Simulation summary

rev-vdW-DF2 predicts that the reaction Co(CO)2* → Co(CO)* + CO* on Al/Co-terminated CoAl(110) precovered with 13.2 Al per nm² (0.91 nm² cell) (remark: this method missed its lab check on clean surfaces' barriers) has an intrinsic activation energy of the surface step, from the adsorbed reactant of 0.65 eV, an Ea,rev (from separately adsorbed products) of 1.10 eV and a ΔEa,app (covered − clean), with gas-phase reference states of -0.65 eV.
HISS gives an O vacancy with added F near the interface of HfSiO4 on Si(001) (0.4 Å into the amorphous HfSiO4 from interface 1, the upper (001) face of Si against HfSiO4) (remark: one site in one model; not checked against measurements) a binding energy of F relative to a free F atom (positive if bound), charge state +1 before and after binding of 6.11 eV, an E_bind (isolated F atom reference, EF = EV + Eg/2 of Si, > 0 if bound) of 5.55 eV and a binding energy relative to an isolated F atom with the Fermi level at the Si conduction band minimum (positive = bound) of 4.85 eV.